Computed values

Q: What does r2SCAN+rVV10 give for BiAl2Se5 [R-3m]?
A: The density is 5.15 g/cm³, the energy above competing phases is 189 meV/atom, the cohesive energy is 3.51 eV/atom and the states at Fermi level is 0.43 per eV per atom.

Task: estimate the DFT-r2SCAN result for SnPdF$_{6}$ [R-3, #148].
Answer: volume 14.1 Å³ per atom

Task: estimate the DFT-r2SCAN result for VMnN [P4/nmm, #129].
Answer: density 6.47 g/cm³, cohesive energy 5.07 eV/atom and states at Fermi level 0.378 per eV per atom

Task: estimate the DFT-r2SCAN result for NbCaO$_{3}$ [Pnma, #62].
Answer: net moment 0.00 μB per atom